DFT results

ZrNiAl (P-62m) was studied in r²SCAN, where its mean interband ε2 from 800 to 2500 nm equals 31.
CH4EuNaO7P2 (P21/c) was studied in HSE06, where its calculated least direct gap equals 3.20 eV.